DFT results

DFT-r2SCAN gives a Si dangling bond (backed by three C) with added SH near the interface of SiO2 on the polar faces of 4H-SiC (model 3) (d = 0.7 Å into 4H-SiC, interface 1: SiO2/Si-face 4H-SiC(0001)) (remark: one site in one model; one charge is only metastable; a lower structure may be missing; the passivant also bonds to other atoms; its rebonding leaves an atom further out short of a bond; its depth differs with its charge; the same calculation in HSE06 missed its lab check) a thermodynamic transition level ε(+2/0) relative to the 4H-SiC valence band maximum of -0.68 eV.